formula & case & functional & remark & ¹⁷O quadrupolar coupling constant C_Q [MHz] \\
\hline
reduced-density amorphous InGaZnO$_{4}$ (ρ = 5.24 g cm⁻³) & O atom (bonded to 1 In, 1 Ga and 1 Zn; 3.26 Å from the defect) at an O vacancy (charge 0; the missing O was bonded to 1 In, 1 Ga and 2 Zn; nearest metals Ga at 1.5 Å, In at 1.9 Å, Zn at 2.4 Å, Zn at 2.5 Å and Zn at 3.6 Å) & HSE06 on r2SCAN geometries & such values missed their lab check; a learned potential made the glass & 4.76 \\